Calculated properties

clean Ru(10-10) surface, surface Ru atom (bonded to 12 Ru; 3.0 Å below the surface's top heavy atom; one of 8 alike); RPBE ΔSCF on r2SCAN+rVV10 geometries; Ru 3d5/2 XPS peak position on a Fermi-referenced binding-energy scale calibrated with one measured line: 280.07 eV; binding energy offset of the ruthenium 3d5/2 photoemission peak from the substrate's own peak: 0.08 eV